LaPtGe in I41md; r2SCAN meta-GGA; absorption of a small sphere in water (400 to 700 nm): 18 μm²/μm³; absorption of a small sphere in water (700 to 1350 nm): 6.8 μm²/μm³
YCuGe in #194; r2SCAN meta-GGA; absorption of a small sphere in water (400 to 700 nm): 20 μm²/μm³; absorption of a small sphere in water (700 to 1350 nm): 3.9 μm²/μm³
CuGe2P3 in Imm2; r2SCAN meta-GGA; absorption of a small sphere in water (400 to 700 nm): 6.2 μm²/μm³; absorption of a small sphere in water (700 to 1350 nm): 1.2 μm²/μm³
ZrPtCuSi$_{2}$ in #119; r2SCAN meta-GGA; absorption of a small sphere in water (400 to 700 nm): 13 μm²/μm³; absorption of a small sphere in water (700 to 1350 nm): 6.0 μm²/μm³
Y$_{2}$ScPt$_{2}$ in #127; r2SCAN meta-GGA; absorption of a small sphere in water (400 to 700 nm): 22 μm²/μm³; absorption of a small sphere in water (700 to 1350 nm): 5.0 μm²/μm³
LaPdPtGa in #187; r2SCAN meta-GGA; absorption of a small sphere in water (400 to 700 nm): 21 μm²/μm³; absorption of a small sphere in water (700 to 1350 nm): 6.1 μm²/μm³
LaCu$_{2}$Al$_{5}$ in #71; r2SCAN meta-GGA; absorption of a small sphere in water (400 to 700 nm): 9.9 μm²/μm³; absorption of a small sphere in water (700 to 1350 nm): 4.0 μm²/μm³
Fe$_{2}$NiIr in #65; r2SCAN meta-GGA; absorption of a small sphere in water (400 to 700 nm): 9.1 μm²/μm³; absorption of a small sphere in water (700 to 1350 nm): 3.2 μm²/μm³
MgTaIr2 in Pmmm; r2SCAN meta-GGA; absorption of a small sphere in water (400 to 700 nm): 12 μm²/μm³; absorption of a small sphere in water (700 to 1350 nm): 5.4 μm²/μm³
Y$_{3}$Cu$_{4}$Sn$_{4}$ in #71; r2SCAN meta-GGA; absorption of a small sphere in water (400 to 700 nm): 12 μm²/μm³; absorption of a small sphere in water (700 to 1350 nm): 4.9 μm²/μm³
TaRhCu in #44; r2SCAN meta-GGA; absorption of a small sphere in water (400 to 700 nm): 9.7 μm²/μm³; absorption of a small sphere in water (700 to 1350 nm): 4.4 μm²/μm³
BaIrAl$_{3}$ in #221; r2SCAN meta-GGA; absorption of a small sphere in water (400 to 700 nm): 9.3 μm²/μm³; absorption of a small sphere in water (700 to 1350 nm): 5.5 μm²/μm³
Ga in #63; r2SCAN meta-GGA; absorption of a small sphere in water (400 to 700 nm): 4.1 μm²/μm³; absorption of a small sphere in water (700 to 1350 nm): 1.7 μm²/μm³
Au2Sb in Cmcm; r2SCAN meta-GGA; absorption of a small sphere in water (400 to 700 nm): 9.5 μm²/μm³; absorption of a small sphere in water (700 to 1350 nm): 2.0 μm²/μm³
La$_{2}$PdCu$_{3}$P$_{4}$ in #115; r2SCAN meta-GGA; absorption of a small sphere in water (400 to 700 nm): 13 μm²/μm³; absorption of a small sphere in water (700 to 1350 nm): 6.9 μm²/μm³
CaLa$_{2}$InO in #123; r2SCAN+rVV10; absorption of a small sphere in water (400 to 700 nm): 23 μm²/μm³; absorption of a small sphere in water (700 to 1350 nm): 5.8 μm²/μm³
Ag$_{4}$AuZn$_{5}$ in #123; r2SCAN meta-GGA; absorption of a small sphere in water (400 to 700 nm): 22 μm²/μm³; absorption of a small sphere in water (700 to 1350 nm): 0.63 μm²/μm³
BaAu$_{9}$Zn$_{3}$ in #12; r2SCAN meta-GGA; absorption of a small sphere in water (400 to 700 nm): 25 μm²/μm³; absorption of a small sphere in water (700 to 1350 nm): 3.4 μm²/μm³
Ti4N3S in P63/mmc; r2SCAN meta-GGA; absorption of a small sphere in water (400 to 700 nm): 31 μm²/μm³; absorption of a small sphere in water (700 to 1350 nm): 3.2 μm²/μm³
Fe$_{12}$As$_{5}$ in #155; r2SCAN meta-GGA; absorption of a small sphere in water (400 to 700 nm): 15 μm²/μm³; absorption of a small sphere in water (700 to 1350 nm): 4.4 μm²/μm³
MgIr$_{6}$Al$_{5}$ in #71; r2SCAN meta-GGA; absorption of a small sphere in water (400 to 700 nm): 16 μm²/μm³; absorption of a small sphere in water (700 to 1350 nm): 7.4 μm²/μm³
Y8GeSe3S4 in R-3m; r2SCAN meta-GGA; absorption of a small sphere in water (400 to 700 nm): 33 μm²/μm³; absorption of a small sphere in water (700 to 1350 nm): 13 μm²/μm³
LaPt$_{2}$Ag$_{2}$ in #139; r2SCAN meta-GGA; absorption of a small sphere in water (400 to 700 nm): 16 μm²/μm³; absorption of a small sphere in water (700 to 1350 nm): 7.1 μm²/μm³
CoPd$_{2}$Al$_{3}$ in #123; r2SCAN meta-GGA; absorption of a small sphere in water (400 to 700 nm): 26 μm²/μm³; absorption of a small sphere in water (700 to 1350 nm): 4.9 μm²/μm³